| compound | space group | theory | remark | ΔH_mix relative to Ag₆InSb (I4/mmm) and Pd₆InSb (I4/mmm) [meV atom⁻¹] |
|---|---|---|---|---|
| Ag3Pd3InSb | Imm2 | PBEsol | doubtful: the cell and its end members may not have kept one structure | -62.02 |
| Ag₄Pd₂InSb | No. 71 | HSE06 | doubtful: the cell and its end members may not have kept one structure | -35.04 |